compound	space group	case	theory	remark	ω_max(Γ) [cm⁻¹]	experiment
Cs4BeAs2	R-3m	on the lattice of Cs4BeP2	MACE-MPA-0 (machine-learned potential)	without LO-TO splitting	811	-
Pt6NbTi	P4/mmm, no. 123	-	DFT-PBEsol	without LO-TO splitting	243	-
t-Se	-	[1-100] axis strained uniaxially by +1.5%	rVV10	doubtful: it relaxed to a cell whose proportions differ from the given one's by over 8%; without LO-TO splitting	195	unstrained Se (trigonal, P3121): highest zone-centre phonon = 29.5 meV (A1 mode, Raman)
PbSH2	Cm, no. 8	-	rVV10	doubtful; without LO-TO splitting	4186	-
Ag2CdGeSe2Te2	C2	+1% uniaxial strain along [010]	PET-MAD-S 1.6 (machine-learned potential)	without LO-TO splitting	245	-
RuNO2F6	Cmmm, no. 65	under 6 GPa	DFT (LDA)	without LO-TO splitting	2412	-
YScGa2N4	P4mm	on the lattice of YScIn2N4	DFT-HSE06	without LO-TO splitting	722	-
CoMo	P4/mmm, no. 123	-	PET-OMat-S (machine-learned potential)	without LO-TO splitting	228	-